Calculated properties

Task: estimate the DFT (r2SCAN) result for tetragonal Cu2YSrO5 (P4/mmm, No. 123).
Answer: elastic constant (C11) 284 GPa, elastic constant (C12) 182 GPa, elastic constant (C13) 64.7 GPa, elastic constant (C33) 203 GPa, elastic constant (C44) 43.4 GPa and elastic constant (C66) 120 GPa

Task: estimate the DFT (r2SCAN) result for tetragonal CoFeCaP2 (I-4m2, No. 119).
Answer: elastic constant (C11) 273 GPa, elastic constant (C12) 79.7 GPa, elastic constant (C13) 58.0 GPa, elastic constant (C33) 69.2 GPa, elastic constant (C44) 52.2 GPa and elastic constant (C66) 122 GPa

Task: estimate the DFT (r2SCAN) result for monoclinic NbAlBaO5 (C2/c, No. 15) (remark: elastically unstable).
Answer: elastic constant (C46) 21.6 GPa

Task: estimate the DFT (r2SCAN) result for triclinic Sc5Cu5O13 (P1, No. 1).
Answer: elastic constant (C45) -2.6 GPa, elastic constant (C46) 3.2 GPa and elastic constant (C56) 2.2 GPa

Task: estimate the r2SCAN+rVV10 result for orthorhombic RhMnSe2 (Pmm2, No. 25).
Answer: elastic constant (C44) 13.0 GPa, elastic constant (C55) 14.3 GPa and elastic constant (C66) 45.7 GPa

Task: estimate the DFT (r2SCAN) result for tetragonal Ni2FeTi (P4/mmm, No. 123).
Answer: elastic constant (C11) 249 GPa, elastic constant (C12) 160 GPa, elastic constant (C13) 138 GPa, elastic constant (C33) 305 GPa, elastic constant (C44) 130 GPa and elastic constant (C66) 149 GPa

Q: What does DFT (r2SCAN) give for trigonal VSrSbO6 (P-31c, No. 163)?
A: The elastic constant (C11) is 231 GPa, the elastic constant (C12) is 124 GPa, the elastic constant (C13) is 55.6 GPa, the elastic constant (C33) is 109 GPa, the elastic constant (C44) is 39.6 GPa and the elastic constant (C15) is 20.5 GPa.

Q: What does DFT (r2SCAN) give for Zr3PdPt2Ga2Al (Amm2)?
A: The elastic constant (C44) is 76.3 GPa, the elastic constant (C55) is 88.7 GPa and the elastic constant (C66) is 91.3 GPa.

Q: What does r2SCAN+rVV10 give for C20H16N4O16Pr2 (P-1)?
A: The elastic constant (C45) is 4.1 GPa, the elastic constant (C46) is 0.1 GPa and the elastic constant (C56) is -10.2 GPa.

Q: What does r2SCAN+rVV10 give for orthorhombic Ga2Ba5N4 (Cmce, No. 64)?
A: The elastic constant (C11) is 77.9 GPa, the elastic constant (C12) is 37.9 GPa, the elastic constant (C13) is 17.3 GPa, the elastic constant (C22) is 82.2 GPa, the elastic constant (C23) is 32.9 GPa and the elastic constant (C33) is 63.6 GPa.

Task: estimate the DFT (r2SCAN) result for MnNb3S6 (P6322).
Answer: elastic constant (C11) 199 GPa, elastic constant (C12) 56.9 GPa, elastic constant (C13) 28.4 GPa, elastic constant (C33) 99.8 GPa and elastic constant (C44) 37.3 GPa

Task: estimate the DFT (r2SCAN) result for tetragonal Au5Mg4Sb (P4/mmm, No. 123).
Answer: elastic constant (C11) 105 GPa, elastic constant (C12) 82.3 GPa, elastic constant (C13) 81.6 GPa, elastic constant (C33) 101 GPa and elastic constant (C66) 42.0 GPa

Q: What does DFT (r2SCAN) give for TaCoB4 (P6/mmm)?
A: The elastic constant (C11) is 649 GPa, the elastic constant (C12) is 155 GPa, the elastic constant (C13) is 211 GPa, the elastic constant (C33) is 334 GPa and the elastic constant (C44) is 144 GPa.

Task: estimate the DFT (r2SCAN) result for Ta6MnFe5 (Immm).
Answer: elastic constant (C44) 81.5 GPa, elastic constant (C55) 94.5 GPa and elastic constant (C66) 81.7 GPa

Task: estimate the r2SCAN+rVV10 result for cubic CuBi5S8 (F-43m, No. 216).
Answer: elastic constant (C11) 75.5 GPa, elastic constant (C12) 55.2 GPa and elastic constant (C44) 4.6 GPa

Q: What does DFT (r2SCAN) give for M'-TaTmO4?
A: The elastic constant (C46) is -3.1 GPa.